1. orthorhombic Cd2ZnSeTe2(010) (space group No. 44), film 4.3 angstroms in thickness: PBE0@PBE EA 2.91 eV
2. CuCdAsBr, V_Cu^{0} center in a sheet, 36-atom supercell, referenced to the pure elements: DFT (PBEsol) (remark: doubtful) defect formation enthalpy ΔHf 0.37 eV